Computed values

PET-OMat-S (machine-learned potential) gives VTiSi₄ in F222 a V/N of 13.5 Å³ per atom.